compound  symmetry  method  formation energy [eV per atom]
Ni5Co3O16  R-3m  r²SCAN  -0.91